| Formula | Symmetry | Case | Method | Remark | Result |
|---|---|---|---|---|---|
| ZrHfO4 | P2_1 | Pd atom occupying a Zr lattice site, alloy with an ordered atomic arrangement | DD-RSH-CAM | less sure for a partly filled d or f shell | (2+/0) defect level above the top of the valence band 1.70 eV; (2+/0) defect level below the bottom of the conduction band 5.02 eV; (0/−) defect level above the top of the valence band 2.37 eV; (0/−) defect level below the bottom of the conduction band 4.35 eV; (−/2−) defect level above the top of the valence band 2.93 eV; (−/2−) defect level below the bottom of the conduction band 3.79 eV |
| 4H-SiC | P63mc | Ge on Si's site next to S on C's site, on the hexagonal site of C and the hexagonal site of Si, net spin 1 μB at charge +1 and 0 μB at charge 0 | HISS | the pair isn't bound at some charges; this method missed its lab check | (+/0) defect level above the top of the valence band 3.18 eV; (+/0) defect level below the bottom of the conduction band 0.50 eV |